tetragonal ZnFeTi6 [I4/mmm, no. 139] by r2SCAN -> ε″ (interband, 3 eV) 18, ε″ (interband, 5 eV) 5.8
Y3Ag4Sn4 [Immm] by r2SCAN -> ε″ (interband, 0.5 eV) 35, ε″ (interband, 0.75 eV) 20, ε″ (interband, 1 eV) 16, ε″ (interband, 1.25 eV) 16, ε″ (interband, 1.5 eV) 22, ε″ (interband, 2 eV) 19
hexagonal PtNi3LaB [P6/mmm, no. 191] by r2SCAN -> ε″ (interband, 3 eV) 15, ε″ (interband, 5 eV) 7.3
Sr3Mg5Zn6 [Immm] by r2SCAN -> ε″ (interband, 0.5 eV) 81, ε″ (interband, 0.75 eV) 50, ε″ (interband, 1 eV) 37, ε″ (interband, 1.25 eV) 30, ε″ (interband, 1.5 eV) 26, ε″ (interband, 2 eV) 15